Task: estimate the r2SCAN meta-GGA result for VPt5P (space group P4/mmm).
Answer: interband ε2 averaged over 800–2500 nm 28

Task: estimate the r2SCAN meta-GGA result for Pt2RhSn2Y3Zn (space group Amm2).
Answer: interband ε2 averaged over 800–2500 nm 23

Task: estimate the r2SCAN meta-GGA result for Sn3Sr2 (space group Immm).
Answer: interband ε2 averaged over 800–2500 nm 18

Q: What does r2SCAN meta-GGA give for PdSi2Y3Zn3 (space group P-62m)?
A: The interband ε2 averaged over 800–2500 nm is 25.

Q: What does r2SCAN meta-GGA give for MgPd6Cu5 (space group Immm)?
A: The interband ε2 averaged over 800–2500 nm is 23.

Q: What does r2SCAN meta-GGA give for Ca3Ir2Si3 (space group Cmcm)?
A: The interband ε2 averaged over 800–2500 nm is 31.

Q: What does r2SCAN meta-GGA give for Co3Ir2 (space group R-3m)?
A: The interband ε2 averaged over 800–2500 nm is 52.

Q: What does r2SCAN meta-GGA give for Ir2MgTi (space group P4/mmm)?
A: The interband ε2 averaged over 800–2500 nm is 36.

Task: estimate the r2SCAN meta-GGA result for Cu2MnS4Tl (space group I-42m).
Answer: interband ε2 averaged over 800–2500 nm 6.8

Task: estimate the r2SCAN meta-GGA result for B3RhV (space group Cmcm).
Answer: interband ε2 averaged over 800–2500 nm 37

Q: What does r2SCAN meta-GGA give for Au2CoSc5 (space group Pbam)?
A: The interband ε2 averaged over 800–2500 nm is 34.

Q: What does r2SCAN meta-GGA give for ordered SrIn0.5Al1.5 (space group Cm)?
A: The interband ε2 averaged over 800–2500 nm is 26.

Task: estimate the r2SCAN meta-GGA result for CaPdZnGa2 (space group I-4m2).
Answer: interband ε2 averaged over 800–2500 nm 27

Q: What does r2SCAN meta-GGA give for ZrRhZn (space group P-62m)?
A: The interband ε2 averaged over 800–2500 nm is 43.

Task: estimate the r2SCAN meta-GGA result for CCaRu2Si (space group Cmcm).
Answer: interband ε2 averaged over 800–2500 nm 34

Task: estimate the r2SCAN meta-GGA result for Ti4MoRu3 (space group P4/mmm).
Answer: interband ε2 averaged over 800–2500 nm 28

Task: estimate the r2SCAN meta-GGA result for Ga4Ir2Sc3 (space group C2/m).
Answer: interband ε2 averaged over 800–2500 nm 24

Task: estimate the r2SCAN meta-GGA result for Sc2Si2Zn (space group C2/m).
Answer: interband ε2 averaged over 800–2500 nm 34

Task: estimate the r2SCAN meta-GGA result for BaCa2Ge2Zn2 (space group R-3m).
Answer: interband ε2 averaged over 800–2500 nm 13

Q: What does r2SCAN meta-GGA give for Ca2Rh5Si2Zn (space group P4/mbm)?
A: The interband ε2 averaged over 800–2500 nm is 32.

Q: What does r2SCAN meta-GGA give for GaSnV4 (space group P4/mmm)?
A: The interband ε2 averaged over 800–2500 nm is 15.

Task: estimate the r2SCAN meta-GGA result for Ag2Au3In2 (space group C2/m).
Answer: interband ε2 averaged over 800–2500 nm 51

Q: What does r2SCAN meta-GGA give for Nb2Rh9W (space group P4/mmm)?
A: The interband ε2 averaged over 800–2500 nm is 39.

Task: estimate the r2SCAN meta-GGA result for Cu2GdGe2 (space group I4/mmm).
Answer: interband ε2 averaged over 800–2500 nm 26

Q: What does r2SCAN meta-GGA give for In3Ni2Zr3 (space group P-62m)?
A: The interband ε2 averaged over 800–2500 nm is 32.

Task: estimate the r2SCAN meta-GGA result for Al6Ni5Pd (space group Cmmm).
Answer: interband ε2 averaged over 800–2500 nm 4.3

Task: estimate the r²SCAN+rVV10 result for Y6CuTe5 (space group C2/m).
Answer: interband ε2 averaged over 800–2500 nm 17

Q: What does r2SCAN meta-GGA give for Au10BaPd2 (space group Fmmm)?
A: The interband ε2 averaged over 800–2500 nm is 34.

Q: What does r2SCAN meta-GGA give for Ga2Ge2Y (space group P-3m1)?
A: The interband ε2 averaged over 800–2500 nm is 21.

Q: What does r2SCAN meta-GGA give for Au2In2Pd3 (space group C2/m)?
A: The interband ε2 averaged over 800–2500 nm is 18.

Task: estimate the r2SCAN meta-GGA result for Al2CaGaZn (space group I4mm).
Answer: interband ε2 averaged over 800–2500 nm 17

Q: What does r2SCAN meta-GGA give for Mn12Nd (space group I-4m2)?
A: The interband ε2 averaged over 800–2500 nm is 35.